Calculated properties

4H-silicon carbide, Sc_C defect, at the 2b position with 4 silicon neighbors averaging 1.88 Å away, atoms exchanged with the elements in their pure form | HSE06 (remark: a lower state may be missing; a hybrid suits this metal reservoir poorly; not checked against measurements) | ΔEf(q = -1) with the Fermi energy at the VBM 11.46 eV
α-quartz silicon dioxide [P3221, No. 154], Al_i defect, best-case growth conditions for incorporation, μ_Al = -1.5 eV with the elemental standard state as zero | r²SCAN with HSE06 band edges (remark: a lower state may be missing; an unsure finite-size correction; not checked against measurements) | ΔEf(q = +3) with the Fermi energy at the VBM -6.70 eV | ΔEf(q = +2) with the Fermi energy at the VBM -2.96 eV | ΔEf(q = -3) with the Fermi energy at the VBM 28.11 eV